* a-HfO2 functionalized with OH at 6.7 groups/nm², O atom (bonded to H and C; donating an H bond to O) of intact adsorbed acetylacetone (enol), 0.84 nm⁻² coverage: r2SCAN on r2SCAN+rVV10 geometries (remark: one small patch, and a learned potential made the glass) ground-state Bader charge of O -1.23 e, net Bader charge of the core-ionized oxygen atom, core-hole charge included -0.79 e, screening electrons gained by the adsorbate with the core hole (Bader count, which overstates charge transfer) 0.11